First-principles data

Compound & Symmetry & Method & VB effective density of states at 300 K [per cm³] & Splitting between the top valence band and the next same-spin band [eV] & E$_{VBM}$ − E$_{VBM}$(opposite spin) [eV] \\
\hline
Na$_{2}$NpBr$_{6}$ & P4$_{2}$/mnm & r2SCAN+rVV10 & 6.9e+20 & 0.13 & 0.46 \\
Sr$_{2}$UNpO$_{6}$ & P2$_{1}$/c & r2SCAN+U & 1.4e+20 & 0.02 & 2.83 \\
Mn$_{2}$GaCr$_{3}$O$_{8}$ & R-3m & r2SCAN+U & 6.1e+19 & 0.00 & 0.20 \\
C$_{16}$H$_{20}$Cl$_{2}$NiO$_{10}$ & P-1 & r2SCAN+rVV10 & 3.3e+20 & 0.03 & 0.00 \\